Q: What does DFT-r2SCAN give for HfV2WO10 [P4]?
A: The RI at 589 nm is 2.624, the 589 nm extinction coefficient is 0.096 and the RI at 193 nm is 1.969.